{"compound": "perovskite BaTiO3 with 4 Sr for Ba and 4 Hf for Ti in 8 formula units", "system": "one quasi-random cell, stress-free", "method": "DFT (PBEsol)", "remark": "not checked against measurements", "E_form from 0.5 perovskite-type BaTiO₃ and 0.5 perovskite-type SrHfO₃ [meV per formula unit]": 54.9}